Formula	Symmetry	Theory	Result
Sn₅Fe₃La₂	#12	r²SCAN	electrons per atom (filled shells, La 5d) 2.3; band centre from the Fermi level (filled shells, La 5d) -2.42 eV; electrons per atom (filled shells, La 4f) 0.2; band centre from the Fermi level (filled shells, La 4f) -1.46 eV; electrons per atom (filled shells, Fe 3d) 6.8; band centre from the Fermi level (filled shells, Fe 3d) -2.51 eV
Hf₃Li₁₄Rb₂O₁₄	#71	r²SCAN	electrons per atom (filled shells, Rb 4p) 5.9; band centre from the valence band top (filled shells, Rb 4p) -9.89 eV; electrons per atom (filled shells, Hf 5d) 1.8; band centre from the valence band top (filled shells, Hf 5d) -2.57 eV; electrons per atom (filled shells, O 2p) 5.3; band centre from the valence band top (filled shells, O 2p) -1.50 eV
ilmenite TiNiO₃	-	r2SCAN+U	electrons per atom (filled shells, Ni 3d) 8.2; band centre from the valence band top (filled shells, Ni 3d) -2.41 eV; electrons per atom (filled shells, Ti 3d) 1.9; band centre from the valence band top (filled shells, Ti 3d) -3.26 eV; electrons per atom (filled shells, O 2p) 5.0; band centre from the valence band top (filled shells, O 2p) -2.73 eV
BaAg2Au	R-3m	r²SCAN	electrons per atom (filled shells, Ba 5p) 6.0; band centre from the Fermi level (filled shells, Ba 5p) -14.22 eV; electrons per atom (filled shells, Ag 4d) 9.9; band centre from the Fermi level (filled shells, Ag 4d) -4.83 eV; electrons per atom (filled shells, Au 5d) 9.8; band centre from the Fermi level (filled shells, Au 5d) -4.20 eV
Sn₆YLa	#123	r²SCAN	electrons per atom (filled shells, Sn 5s) 1.5; band centre from the Fermi level (filled shells, Sn 5s) -7.12 eV; electrons per atom (filled shells, Sn 5p) 2.5; band centre from the Fermi level (filled shells, Sn 5p) -3.04 eV
Sn₂Hf	#70	r²SCAN	electrons per atom (filled shells, Hf 5d) 3.3; band centre from the Fermi level (filled shells, Hf 5d) -2.12 eV; electrons per atom (filled shells, Sn 5s) 1.4; band centre from the Fermi level (filled shells, Sn 5s) -7.50 eV; electrons per atom (filled shells, Sn 5p) 2.6; band centre from the Fermi level (filled shells, Sn 5p) -3.42 eV
AgCrTe4	P2/m	r2SCAN+rVV10	electrons per atom (filled shells, Ag 4d) 9.7; band centre from the Fermi level (filled shells, Ag 4d) -5.24 eV; electrons per atom (filled shells, Cr 3d) 4.9; band centre from the Fermi level (filled shells, Cr 3d) -2.35 eV; electrons per atom (filled shells, Te 5s) 1.9; band centre from the Fermi level (filled shells, Te 5s) -11.45 eV
InGa4Sn2	C2/c	r²SCAN	electrons per atom (filled shells, In 5s) 1.3; band centre from the Fermi level (filled shells, In 5s) -4.54 eV; electrons per atom (filled shells, In 5p) 1.5; band centre from the Fermi level (filled shells, In 5p) -3.84 eV; electrons per atom (filled shells, Ga 4s) 1.2; band centre from the Fermi level (filled shells, Ga 4s) -6.11 eV
MgAl2S4	I-4	r²SCAN	electrons per atom (filled shells, Al 3p) 1.6; electrons per atom (filled shells, S 3p) 4.9; band centre from the valence band top (filled shells, S 3p) -1.76 eV
TiNb3Ga2N2	P3m1	r²SCAN	electrons per atom (filled shells, Ti 3d) 2.7; band centre from the Fermi level (filled shells, Ti 3d) -2.88 eV; electrons per atom (filled shells, Nb 4d) 3.9; band centre from the Fermi level (filled shells, Nb 4d) -3.13 eV; electrons per atom (filled shells, Ga 4s) 1.1; band centre from the Fermi level (filled shells, Ga 4s) -6.69 eV
CaMnTi₈P₁₂O₄₈	#148	r2SCAN+U	electrons per atom (filled shells, Mn 3d) 5.1; band centre from the valence band top (filled shells, Mn 3d) -1.87 eV; electrons per atom (filled shells, Ti 3d) 1.9; band centre from the valence band top (filled shells, Ti 3d) -4.13 eV; electrons per atom (filled shells, P 3p) 1.0; band centre from the valence band top (filled shells, P 3p) -5.41 eV
Sn₂Pd₉V	#123	r²SCAN	electrons per atom (filled shells, Sn 5p) 2.4; band centre from the Fermi level (filled shells, Sn 5p) -4.46 eV
C10H11CoNO8	P21	r2SCAN+rVV10	electrons per atom (filled shells, N 2p) 3.7; band centre from the valence band top (filled shells, N 2p) -6.65 eV; electrons per atom (filled shells, H 1s) 0.5; band centre from the valence band top (filled shells, H 1s) -7.50 eV; electrons per atom (filled shells, Co 3d) 7.2; band centre from the valence band top (filled shells, Co 3d) -1.95 eV
C₄H₇N₃O₂	#14	r2SCAN+rVV10	electrons per atom (filled shells, N 2p) 3.9; band centre from the valence band top (filled shells, N 2p) -5.02 eV
SnCoTi	#62	r²SCAN	electrons per atom (filled shells, Ti 3d) 3.0; band centre from the Fermi level (filled shells, Ti 3d) -1.92 eV; electrons per atom (filled shells, Co 3d) 7.9; band centre from the Fermi level (filled shells, Co 3d) -2.39 eV; electrons per atom (filled shells, Sn 5s) 1.4; band centre from the Fermi level (filled shells, Sn 5s) -8.38 eV
Cu₂La₃Ge₃	#63	r²SCAN	electrons per atom (filled shells, Ge 4s) 1.4; band centre from the Fermi level (filled shells, Ge 4s) -8.57 eV; electrons per atom (filled shells, Ge 4p) 3.1; band centre from the Fermi level (filled shells, Ge 4p) -2.38 eV